Computed values

- the aqueous cleavage of the Si-O bond of Si(OSiH3)2(NH2)-OSiH3 (a cluster model of silicon oxynitride) by H3PO4, 3 further explicit waters, etchant at 1 mol/L, associative path: PBE0-D3(BJ)/SMD//B3LYP-D4 (remark: this method missed its lab check) relative Gibbs energy of the intermediate adduct (25 °C, separated reactants taken as zero) -20.6 kJ/mol
- a Ga dangling bond (backed by three N) with added H near the interface of Si3N4 on the polar faces of Al0.25Ga0.75N, 0.6 Å into the Al0.25Ga0.75N from interface 1, the metal face, (0001), of Al0.25Ga0.75N against Si3N4: DFT-r2SCAN (remark: one site in one model; a lower structure may be missing; not checked against measurements) passivation energy ΔE_pass w.r.t. molecular H2 at E_F − E_VBM = E_g/2 in Al0.25Ga0.75N (< 0 if exothermic) -0.47 eV
- c-In2O3, N replacing O, net spin 0 μB at charge +5 and 1 μB at charge +4: DD-r2SCAN + one-dimensional multiphonon theory with HSE06 coupling (remark: it has rearranged away from the named sites; an unsure charge correction; the same atoms are lower as another defect; from an extrapolated curve; other routes probably dominate; depends on where the coupling is taken; such values missed their lab check badly, and real capture can be far faster) σ_n(T = 300 K) for direct multiphonon capture of an electron at a defect of charge +5 1e-18 cm²
- BiSbTe3 (P2/m, #10), Nb replacing Bi, an ordered alloy, with the pure elements as reservoirs: DFT-HSE06 (remark: an unsure finite-size correction; a hybrid suits this metal reservoir poorly; not checked against measurements) formation energy ΔE_f with the Fermi level at the center of the bandgap -0.08 eV, lowest-formation-energy charge state at midgap 0.00 e, formation energy E_f of the defect with charge +2 for a Fermi level at the top of the valence band -0.49 eV, formation energy E_f of the defect with charge +1 for a Fermi level at the top of the valence band -0.36 eV, formation energy E_f of the defect with charge 0 for a Fermi level at the top of the valence band -0.08 eV, formation energy E_f of the defect with charge -1 for a Fermi level at the top of the valence band 0.44 eV
- Nb-doped Mo(110)/bilayer graphene coincidence interface, substituting on the most compressed Mo site, one solute atom per 1.12 nm², matched at 16:22 surface cells, rotated by 6.2°, graphene strained by -0.1% and -2.6%: r2SCAN+rVV10 (remark: not checked against measurements; an idealized interface, with no sites tried inside the graphene) segregation energy relative to a substitutional site in bulk Mo (negative = favorable segregation) -0.22 eV
- Al/Mo co-doped orthorhombic Pbcn HfO2 with 12.5% Al and 6.25% Mo on the cation sites, stress-free, one quasi-random Hf26Al4Mo2O64 cell: DFT-r2SCAN (remark: not checked against measurements) shortest pseudocubic lattice parameter 4.841 Å, intermediate pseudocubic lattice parameter 5.142 Å, longest pseudocubic lattice parameter 5.684 Å
- bare ZrN(100), etch step *NH2 + *NH → *N + NH3(g) (NH3 forming from NH2 and a neighbouring NH; once the site has reacted with 3 HCl), 1.36 nm² cell: r2SCAN+rVV10 (remark: its electronic state is in doubt; the initial surface may have a lower form; the saddle covers only a later part of the step) zero-point-energy contribution to the activation barrier -0.13 eV
- RuF5 + (CH3)3CNH2 → Ru((CH3)3CNH)F4 + HF (protonolysis, gas phase): PW6B95-D3(BJ)//ωB97X-D3(BJ) (remark: the same calculation in ωB97M-V missed its lab check on transition metals' reaction enthalpies) enthalpy change from reactants to products at 298 K -142.8 kJ/mol
- otherwise H-passivated Si(001)-(2×1) surface, band of the rock of GeH3 bonded to Si (mixed with the rock of GeH3 bonded to Ge; motion of the slab's own bonds; 2 modes per cell) at the reacting site after the step Ge2H6(g) → GeH3* + GeH3* (at the two atoms of one dimer (bare Si and bare Ge)), 2.4 nm² cell: DFT-PBEsol (remark: not checked against measurements; the product may have lower forms) I_IR per cell (E ⊥ surface) 0.6 km/mol
- CaMgSi2O6 in the amorphous state, reaction Si-O + HF → Si-F + H-O of one molecule with one Si-O bond, at one 1.91 Å bond picked for a low product, with the attacked Si bonded to 5 O, and the leaving O to 2 Si and 1 Mg at angles of 93° and 138° to the bond: PBE0-D3(BJ) on r2SCAN+rVV10 geometries (remark: a learned potential made the glass; the molecule splits at another bond first) calculated E_g(Γ) of the product cell 6.35 eV
- a Si dangling bond (backed by three C) near the interface of Al2O3 on 4H-SiC(0001), 0.8 Å into the 4H-SiC from interface 1, the Si face, (0001), of 4H-SiC against Al2O3, total charge 0, reaction: Si• + HCl → Si-Cl + H: DFT-r2SCAN (remark: one path at one site in one model; the start was held apart, and is no minimum; a doubtful saddle; no saddle lies above both ends; the path dips below its end; only H's modes are counted; not checked against measurements) vibrational zero-point term in the forward activation barrier for ¹H 0.000 eV, change in forward barrier height due to zero-point energy, deuterated 0.000 eV, zero-point vibrational energy correction to the reverse activation barrier, ordinary hydrogen (¹H) 0.156 eV, ΔZPE of the reverse barrier with deuterium 0.110 eV, reaction ZPE change, products minus reactants, with ¹H -0.156 eV, ΔZPE of reaction for D -0.110 eV
- layered hexagonal phase of Al0.67Sc0.33N containing calcium at 8.33% and silicon at 8.33% of the cation sites, constrained to stay flat, stress-free, one quasi-random Al24Sc16Si4Ca4N48 cell: r2SCAN+rVV10 (remark: not checked against measurements) a lattice parameter 3.503 Å, unit-cell edge c 4.296 Å
- Ge hopping along the Cu/TiN coincidence interface (Cu(111) ∥ TiN(111), Ti-terminated), matched at 4:3 surface cells, rotated by 30°, TiN strained by -2.4% and -2.4%: RPBE (remark: the same calculation in r2SCAN missed its lab check; an idealized interface; may depend on the cell's width) activation energy in the easiest direction minus the bulk value -0.45 eV, difference between grain-boundary and bulk activation energies plus segregation energy (lowest-barrier direction) -0.96 eV
- reaction Si2H6* + Br* → SiH3SiH2* + HBr* on Si-terminated Mo3Si(110) precovered with 7.4 Br per nm², 1.35 nm² cell: harmonic transition-state theory on r2SCAN+rVV10//rev-vdW-DF2 (remark: the same calculation in rev-vdW-DF2 missed its lab check on clean surfaces' barriers; the layer rearranges into a higher form than its reference, and a lower one may exist; an adsorbed state may be short-lived; the barrier may be too low, as DFT didn't follow the whole path) log10 of the reverse reaction rate per site in s⁻¹ at unit coverages and 300 °C 2.3
- α-cristobalite SiO2(101) at a hydroxyl coverage of 4.9 nm⁻² (one OH per silanol Si), reaction Ta-O-H* + TiCl4 → Ta-O-TiCl3* + HCl (next cycle's ligand exchange; following O-H* + TaCl5 → O-TaCl4* + HCl and then O-TaCl4* + H2O → O-TaCl3(OH)* + HCl and then O-TaCl3(OH)* + H2O → O-TaCl2(OH)2* + HCl and then O-TaCl2(OH)2* + H2O → O-TaCl(OH)3* + HCl and then O-TaCl(OH)3* + H2O → O-Ta(OH)4* + HCl; the grafted Ta is bonded to one O and one OH of the surface), 1.63 nm² cell: r2SCAN+rVV10 (remark: charges from the smooth valence density) AIM charge of the reacting O atom in the transition structure -1.20 e, AIM charge of the reacting H atom in the transition structure 0.48 e, AIM charge of the reacting Ti atom in the transition structure 2.13 e, AIM charge of the reacting Cl atom in the transition structure -0.55 e
- AlN(10-10) slab with a single H adsorbed on every top-layer N and a single OH on every top-layer Al, band of the Al-O stretch of O bonded to Al and Hf (mixed with the Hf-O stretch of O bonded to Al and Hf; one mode per cell) at the reacting site after the step O-H* + HfCl4 → O-HfCl3* + HCl, 0.9 nm² cell: HSE06-D3(BJ) (remark: not checked against measurements; this method's intensities are noisy here, and weak ones by twofold or more; the product may have lower forms) I_IR per cell (E ⊥ surface) 190 km/mol